DFT results

ferroelectric orthorhombic hafnia, Si_Hf defect, charge state -2, C1 symmetry | PBEsol at r2SCAN's lattice | bond length Si-O (the shortest at the defect) 1.776 Å